DFT results

Crystal & Space group & System & Functional & Remark & ΔE$_{f}$ [eV] \\
\hline
Ni$_{6}$ZnSn & P$\bar{6}$m2 & neutral Zn$_{Ni}$ center (site 2 of 2), 24-atom supercell, referenced to the pure elements & r²SCAN & - & -0.18 \\
TiW$_{2}$Al$_{5}$ & P4/mmm & neutral Al$_{W}$ center (next to 12 Al), 32-atom supercell, referenced to the pure elements & r²SCAN & - & 0.45 \\
NiHfP$_{2}$ & P4/nmm & neutral P$_{i}$ center, 32-atom supercell, referenced to the pure elements & OFR2 & doubtful: it includes the strain energy of another functional's geometry & 4.05 \\
BaIr & P63/mmc & neutral Ir vacancy (site 2 of 2), 32-atom cell, Ir-rich & MS0 & doubtful: it includes the strain energy of another functional's geometry & 1.50 \\
TiRh$_{2}$Si & I4/mmm & neutral V$_{Ti}$ center, 32-atom supercell, referenced to the pure elements & PET-MAD-S 1.6 (machine-learned potential) & - & 2.27 \\
ScAuGa & P6$_{3}$/mmc & neutral V$_{Ga}$ center, 36-atom supercell, referenced to the pure elements & HSE & doubtful: it includes the strain energy of another functional's geometry & 1.90 \\
Y$_{4}$GeBiSe$_{2}$ & P2/m & neutral Se$_{i}$ center, 32-atom supercell, referenced to the pure elements & mBEEF & doubtful: it includes the strain energy of another functional's geometry & 0.65 \\
ScMnPt$_{2}$ & P4/mmm & neutral Mn$_{Sc}$ center, 32-atom supercell, referenced to the pure elements & GGA-PBEsol & - & 2.43 \\